We ran r2SCAN+rVV10 on Ir(111) with adsorbed TaCl5 and no other surface species or termination layer (0.98 intact molecules per nm²) (remark: this method missed its lab check) and found that its Ead (negative values indicate attraction to the surface) is -2.84 eV.

We ran RPBE//rev-vdW-DF2 on AlF on the Al/Ni-terminated (110) surface of NiAl (remark: the same calculation in rev-vdW-DF2 missed its lab check) and found that its adsorption energy, with more negative values meaning stronger binding is -1.91 eV and its formation energy referenced to solid Al and gas-phase HF and H2 is -1.86 eV.